CuCoF₆ in P1̄ by r2SCAN+U -> formation enthalpy -1.90 eV per atom
Li₃AlF₆ in Pna2₁, Hᵢ by HSE -> (+1/−1) transition level above the valence band 6.78 eV, (+1/−1) transition level below the conduction band 3.92 eV
Sc₆IrTe₂(112̄0) in P6̄2m, top layer Sc, then 2 Sc by r²SCAN -> electron work function 3.17 eV
Gd₂C₂BrCl in Cm by r2SCAN+rVV10 -> formation enthalpy -1.38 eV per atom
SiSeS in Cmmm, N on S's site by r2SCAN+rVV10 with HSE06 band edges (remark: further charges may be stable) -> number of unpaired electrons per defect of charge 0 1, number of unpaired electrons per defect of charge -1 0.00
GaAlP2 in R3m, P on Ga's site by r2SCAN with HSE06 band edges -> number of unpaired electrons per defect of charge +2 0.00, number of unpaired electrons per defect of charge +1 1, number of unpaired electrons per defect of charge 0 0.00, number of unpaired electrons per defect of charge -1 1
Ca2BiF in P21/c, O on F's site by r2SCAN+rVV10 with HSE06 band edges (remark: further charges may be stable) -> number of unpaired electrons per defect of charge 0 1, number of unpaired electrons per defect of charge -1 0.00
Zn₂SnGeP₄(001) in I4̄, top layer half a plane of ZnSn, then 2 P, from the bulk band edges by HSE -> ionisation energy 4.91 eV
Al0.5Ga0.5N in P63mc, random alloy by HSE -> calculated E_gap with SO coupling 4.29 eV, calculated band gap bowing parameter 0.42 eV
PSe(100) in P2₁/c, top layer Se, then 2 P by r2SCAN+rVV10 -> γ_surf 0.14 J/m2
MgP₄ in P2₁/c, O_P, at (0.25, 0.21, 0.75) on a 4e lattice site by r2SCAN with HSE06 band edges -> number of unpaired electrons per defect of charge +1 0.00, number of unpaired electrons per defect of charge 0 1, number of unpaired electrons per defect of charge -1 0.00
ZnGeAsP in Cc, (010) surface, ending in ZnGeAsP over ZnGeAsP, from the bulk band edges by r²SCAN -> electron affinity 4.03 eV
LiTaO₃ in Pnma, V_Ta by r2SCAN with HSE06 band edges -> 0–0 transition energy for electron capture starting from charge state -4 2.46 eV, reorganization energy for electron capture by the q = -4 defect 1.36 eV, mean phonon energy of the q → q − 1 electron-capture transition with q = -4 63 meV, lower bound to the Huang-Rhys S factor for electron capture at a centre in charge state -4 21.5, classical NMP barrier (e⁻ capture, initial charge state -4) 0.22 eV, emission peak energy for radiative electron capture in charge state -4 1.10 eV
BaIrIn₂(100) in Cmcm, top layer BaIrIn₂, then BaIrIn₂ by r²SCAN -> γ_surf 0.94 J/m2
Zr(SeO₃)₂(011) in P2₁/c, top layer O, then Se and O, from the bulk band edges by r²SCAN -> electron affinity 3.84 eV
Mg₃MnNi₂(111) in Fd3̄m, top layer half a plane of Mn, then 3 Mg by r²SCAN -> displacement of surface manganese atoms away from the middle of the slab 0.01 Å